With HSE06 hybrid DFT, we obtain for chromium substituting for boron (CrB) in c-BN (charge +1, spin 1, about Td symmetry, nucleus: B with 4 N at 1.54 to 1.57 Å, 2.62 Å from the atom with the most spin, mean of 12 alike) (remark: in a test radical the isotropic part was over 25% off the all-electron value) an isotropic component of the boron-11 hyperfine interaction of 7.09 MHz and a b(¹¹B) (A∥ = a + 2b) of 1.59 MHz.